DFT results

Crystal; Space group; Case; Theory; Remark; Result
TaPt₃; No. 59; -; r2SCAN; -; bulk modulus 284 GPa
TlLaIn₄I₄Br₄; No. 82; -; r2SCAN; -; cell volume per atom 37.2 Å³/atom
Na₃YSi₆O₁₅; No. 12; (201̄) slab; r2SCAN; may be polar; surface energy γ 1.22 J m⁻²
GePN₃; No. 9; -; r2SCAN; -; total magnetic moment per atom 0.00 Bohr magnetons per atom
Ag₉Si₂O₈(NO₃); No. 1; -; r²SCAN+rVV10; -; "theoretical density 6.50 g/cm^3; formation energy ΔE_cp relative to the most competing phases 6 meV per atom; cohesive energy 4.18 eV atom⁻¹"
InSnBi; No. 194; (112̄3) slab; r²SCAN+rVV10; -; surface energy γ 0.50 J m⁻²
Nb2CuZn3Ga2; Fmmm; -; r2SCAN; -; total magnetic moment per atom 0.00 Bohr magnetons per atom
AgAuGaAlTe₄; No. 82; -; r²SCAN+rVV10; -; cell volume per atom 29.9 Å³/atom